With r2SCAN+rVV10, we obtain for BiCdI in P21/m an average volume of bismuth atoms by Bader partitioning of 39.4 Å³, an average volume of cadmium atoms by Bader partitioning of 25.2 Å³ and an average volume of iodine atoms by Bader partitioning of 42.5 Å³.